DFT results

A free-standing [100] nanowire (d = 1.47 nm) of TiSi₂ (Cmcm, No. 63) (42 atoms per repeat, as Ti14Si28) was studied in PBEsol on rescaled r²SCAN geometries (remark: functionals differ widely on its moments; its moments gain little, and may vanish with more k-points), where its density of states at the Fermi level equals 0.585 states/(eV atom).